amorphous Ga-Zn oxide (Ga:Zn = 5:1), O vacancy (charge +1) | HSE06 on r2SCAN geometries (remark: not checked against measurements; a learned potential made the glass; such forms are almost never the stable ones; some sites may ionize in a larger cell; some sites aren't minima in HSE06) | site-averaged root-mean-square width of the overall ESR hyperfine envelope from In, Ga and H nuclei (32 sites) 98.8 mT | narrowest overall EPR linewidth (standard deviation) from In, Ga and H hyperfine interactions across 32 sites 41.7 mT | maximum standard deviation of the full EPR spectrum due to In, Ga and H hyperfine coupling among 32 sites 176.2 mT | 1σ scatter over 32 sites in the square root of the second central moment of the full ESR spectrum from In, Ga and H hyperfine splittings 36.8 mT
amorphous In-Ga-O with In:Ga = 2:1, O vacancy (charge +1) | DFT-r2SCAN (remark: not checked against measurements; a learned potential made the glass; such forms are almost never the stable ones; most sites may ionize in a larger cell; some sites aren't minima in HSE06; some sites ionize in HSE06) | site-averaged root-mean-square width of the overall ESR hyperfine envelope from In, Ga and H nuclei (17 sites) 200.2 mT | narrowest overall EPR linewidth (standard deviation) from In, Ga and H hyperfine interactions across 17 sites 66.2 mT | maximum standard deviation of the full EPR spectrum due to In, Ga and H hyperfine coupling among 17 sites 429.1 mT | 1σ scatter over 17 sites in the square root of the second central moment of the full ESR spectrum from In, Ga and H hyperfine splittings 105.7 mT
low-density a-InGaZnO₄ (ρ = 4.75 g/cm³), O vacancy holding one H (charge 0; as H on metal; the missing O was bonded to 3 In; nearest metals In at 1.8 Å, In at 2.0 Å, In at 2.2 Å, Zn at 3.1 Å and Zn at 3.3 Å) | DFT-r2SCAN (remark: not checked against measurements; a learned potential made the glass; it may ionize in a larger cell; this form is never the stable one in HSE06) | standard deviation of the complete electron paramagnetic resonance line shape from hyperfine coupling to indium, gallium and hydrogen nuclei 314.3 mT | rms width of the whole ESR spectrum from In, Ga and H hyperfine coupling with the dominant nucleus omitted 161.9 mT | participation ratio P of the spin distribution (~170-atom cell, whole cell = 1) 0.054
amorphous In-Ga-O with In:Ga = 1:5, O vacancy with one H 3.9 Å away (charge 0; as H on metal; the missing O was bonded to 1 In and 2 Ga; the metals nearest to the vacant site are Ga at 1.8 Å, In at 1.8 Å, Ga at 2.3 Å, In at 3.3 Å and Ga at 3.5 Å) | LAK on r2SCAN geometries (remark: not checked against measurements; a learned potential made the glass; this form is never the stable one in HSE06) | standard deviation of the complete electron paramagnetic resonance line shape from hyperfine coupling to indium, gallium and hydrogen nuclei 269.0 mT | rms width of the whole ESR spectrum from In, Ga and H hyperfine coupling with the dominant nucleus omitted 17.8 mT | participation ratio P of the spin distribution (~180-atom cell, whole cell = 1) 0.047
amorphous In-Ga-Zn-O (In:Ga:Zn = 4:2:3), O vacancy with one H 3.5 Å away (charge 0; as H on metal; the missing O was bonded to 1 In, 1 Ga and 2 Zn; the metals nearest to the vacant site are In at 1.7 Å, In at 2.2 Å, In at 2.3 Å, Zn at 2.9 Å and Ga at 3.4 Å) | LAK on r2SCAN geometries (remark: not checked against measurements; a learned potential made the glass; this form is never the stable one in HSE06) | standard deviation of the complete electron paramagnetic resonance line shape from hyperfine coupling to indium, gallium and hydrogen nuclei 236.4 mT | rms width of the whole ESR spectrum from In, Ga and H hyperfine coupling with the dominant nucleus omitted 49.8 mT | participation ratio P of the spin distribution (~170-atom cell, whole cell = 1) 0.059
amorphous In-Ga-O with In:Ga = 1:1, O vacancy holding one H (charge 0; as H on metal; the missing O was bonded to 3 In and 1 Ga; nearest metals Ga at 2.1 Å, In at 2.5 Å, In at 2.7 Å, In at 3.2 Å and In at 3.2 Å) | LAK on r2SCAN geometries (remark: not checked against measurements; a learned potential made the glass; this form is never the stable one in HSE06) | standard deviation of the complete electron paramagnetic resonance line shape from hyperfine coupling to indium, gallium and hydrogen nuclei 754.0 mT | rms width of the whole ESR spectrum from In, Ga and H hyperfine coupling with the dominant nucleus omitted 10.3 mT | participation ratio P of the spin distribution (~180-atom cell, whole cell = 1) 0.022
amorphous form of Ga₂O₃, O vacancy (charge +1) | HSE06 on r2SCAN geometries (remark: not checked against measurements; a learned potential made the glass; such forms are almost never the stable ones; some sites may ionize in a larger cell; some sites aren't minima in HSE06) | site-averaged root-mean-square width of the overall ESR hyperfine envelope from In, Ga and H nuclei (36 sites) 110.8 mT | narrowest overall EPR linewidth (standard deviation) from In, Ga and H hyperfine interactions across 36 sites 50.9 mT | maximum standard deviation of the full EPR spectrum due to In, Ga and H hyperfine coupling among 36 sites 216.7 mT | 1σ scatter over 36 sites in the square root of the second central moment of the full ESR spectrum from In, Ga and H hyperfine splittings 40.2 mT
amorphous Ga-Zn-O with Ga:Zn = 2:1, O vacancy holding one H (charge 0; as H on metal; the missing O was bonded to 2 Ga and 1 Zn; nearest metals Ga at 1.8 Å, Ga at 2.0 Å, Zn at 2.4 Å, Ga at 3.6 Å and Ga at 3.6 Å) | DFT-r2SCAN (remark: not checked against measurements; a learned potential made the glass; it may ionize in a larger cell; this form is never the stable one in HSE06) | standard deviation of the complete electron paramagnetic resonance line shape from hyperfine coupling to indium, gallium and hydrogen nuclei 160.9 mT | rms width of the whole ESR spectrum from In, Ga and H hyperfine coupling with the dominant nucleus omitted 28.4 mT | participation ratio P of the spin distribution (~170-atom cell, whole cell = 1) 0.025
amorphous In-Ga-Zn-O (In:Ga:Zn = 2:1:1), O vacancy with one H 3.2 Å away (charge 0; as H on metal; the missing O was bonded to 2 Ga and 1 Zn; the metals nearest to the vacant site are Ga at 1.8 Å, In at 1.9 Å, Zn at 1.9 Å, Ga at 3.2 Å and Ga at 3.3 Å) | DFT-r2SCAN (remark: not checked against measurements; a learned potential made the glass; this form is never the stable one in HSE06) | standard deviation of the complete electron paramagnetic resonance line shape from hyperfine coupling to indium, gallium and hydrogen nuclei 99.9 mT | rms width of the whole ESR spectrum from In, Ga and H hyperfine coupling with the dominant nucleus omitted 67.3 mT | participation ratio P of the spin distribution (~170-atom cell, whole cell = 1) 0.046
amorphous In-Ga-Zn oxide (In:Ga:Zn = 1:3:6), O vacancy with one H 2.8 Å away (charge 0; as H on metal; the missing O was bonded to 2 In, 1 Ga and 1 Zn; the metals nearest to the vacant site are In at 1.2 Å, Zn at 1.9 Å, Ga at 2.5 Å, In at 3.2 Å and Zn at 3.4 Å) | HSE06 on r2SCAN geometries (remark: not checked against measurements; a learned potential made the glass; it may ionize in a larger cell; this form is never the stable one in HSE06) | standard deviation of the complete electron paramagnetic resonance line shape from hyperfine coupling to indium, gallium and hydrogen nuclei 484.4 mT | rms width of the whole ESR spectrum from In, Ga and H hyperfine coupling with the dominant nucleus omitted 15.0 mT | participation ratio P of the spin distribution (~150-atom cell, whole cell = 1) 0.042
amorphous Ga-Zn-O with Ga:Zn = 1:1, O vacancy holding one H (charge 0; as H on metal; the missing O was bonded to 2 Ga and 2 Zn; nearest metals Ga at 1.7 Å, Ga at 1.9 Å, Zn at 2.2 Å, Zn at 2.4 Å and Zn at 3.5 Å) | DFT-r2SCAN (remark: not checked against measurements; a learned potential made the glass; this form is never the stable one in HSE06) | standard deviation of the complete electron paramagnetic resonance line shape from hyperfine coupling to indium, gallium and hydrogen nuclei 87.5 mT | rms width of the whole ESR spectrum from In, Ga and H hyperfine coupling with the dominant nucleus omitted 12.5 mT | participation ratio P of the spin distribution (~160-atom cell, whole cell = 1) 0.044
amorphous Ga-Zn-O with Ga:Zn = 1:2, O vacancy holding one H (charge 0; as H on metal; the missing O was bonded to 3 Ga; nearest metals Ga at 1.7 Å, Ga at 1.9 Å, Ga at 2.3 Å, Zn at 3.4 Å and Zn at 3.7 Å) | LAK on r2SCAN geometries (remark: not checked against measurements; a learned potential made the glass; it may ionize in a larger cell; this form is never the stable one in HSE06) | standard deviation of the complete electron paramagnetic resonance line shape from hyperfine coupling to indium, gallium and hydrogen nuclei 130.5 mT | rms width of the whole ESR spectrum from In, Ga and H hyperfine coupling with the dominant nucleus omitted 10.4 mT | participation ratio P of the spin distribution (~160-atom cell, whole cell = 1) 0.034
amorphous In-Ga-Zn-O (In:Ga:Zn = 1:3:2), O vacancy (charge +1; the missing O was bonded to 3 Ga; nearest metals Ga at 2.1 Å, Ga at 2.5 Å, Ga at 2.6 Å, Zn at 2.7 Å and Ga at 3.5 Å) | HSE06 on r2SCAN geometries (remark: not checked against measurements; a learned potential made the glass; this form is never the stable one in HSE06) | standard deviation of the complete electron paramagnetic resonance line shape from hyperfine coupling to indium, gallium and hydrogen nuclei 82.2 mT | rms width of the whole ESR spectrum from In, Ga and H hyperfine coupling with the dominant nucleus omitted 21.2 mT | participation ratio P of the spin distribution (~170-atom cell, whole cell = 1) 0.039
amorphous In-Zn-O with In:Zn = 1:5, O vacancy with one H 2.7 Å away (charge 0; as H on metal; the missing O was bonded to 1 In and 2 Zn; the metals nearest to the vacant site are In at 1.7 Å, Zn at 2.2 Å, Zn at 2.5 Å, Zn at 2.6 Å and Zn at 3.1 Å) | LAK on r2SCAN geometries (remark: not checked against measurements; a learned potential made the glass; this form is never the stable one in HSE06) | standard deviation of the complete electron paramagnetic resonance line shape from hyperfine coupling to indium, gallium and hydrogen nuclei 468.0 mT | rms width of the whole ESR spectrum from In, Ga and H hyperfine coupling with the dominant nucleus omitted 2.2 mT | participation ratio P of the spin distribution (~150-atom cell, whole cell = 1) 0.043